Calculated properties

At the r²SCAN+D3(BJ)+SOC level, TaPt2S3TeSe2 [Cm, no. 8] (remark: doubtful: it includes the strain energy of another functional's geometry) shows an energy of mixing from TaPt2S3Se3 and TaPt2S3Te3 in the Cm structure of -27.55 meV/atom.